Calculated properties

With G0W0 with spin-orbit coupling, we obtain for Ca₃PtAs₂ (Pnma, #62) a calculated band gap of 0.48 eV.
Calculations on ScAl₃O₆ (Pbca, #61) with r2SCAN meta-GGA yield a calculated band gap of 5.13 eV.
Calculations on ScTiSbO₆ (P2₁, #4) with r2SCAN+rVV10 yield a calculated band gap of 2.82 eV.
With DD-RSH-CAM with spin-orbit coupling, we obtain for BaHfSe₃ (Pnma, #62) a calculated band gap of 1.25 eV.
Calculations on SrCu₂F₆ (C2/m, #12) with r2SCAN meta-GGA yield a calculated band gap of 1.52 eV.
With r2SCAN meta-GGA, we obtain for La₂Fe₂GeSi₃ (Amm2, #38) a calculated band gap of 0.00 eV.
Calculations on IrGa (C2/m, #12) (non-spin-polarized) with r2SCAN meta-GGA yield a calculated band gap of 0.00 eV.
With r2SCAN meta-GGA, we obtain for TlOsO₄ (I4₁/amd, #141) a calculated band gap of 0.38 eV.